formula & method & remark & log10 of the forward rate constant in s⁻¹ (200 °C) & log10 of the forward rate constant in s⁻¹ (300 °C) & log10 of the forward rate constant in s⁻¹ (400 °C) & log10 of the backward rate constant in s⁻¹ (300 °C, per site at unit coverages) \\
\hline
N-transfer step from adsorbed CCN to the Ru(0001) surface, CCN* → C2* + N* & harmonic transition-state theory on RPBE//rev-vdW-DF2 & - & -3.8 & -1.1 & 0.9 & -3.9 \\
H-transfer step from adsorbed CH3C(O)2CHC(CH3)O to the Mo(110) surface, CH3C(O)2CHC(CH3)O* → CH3C(O)2CHC(CH2)O* + H* & harmonic transition-state theory on r²SCAN+rVV10//rev-vdW-DF2 & the same calculation in rev-vdW-DF2 missed its lab check on barriers & 9.2 & 9.9 & 10.3 & 4.2 \\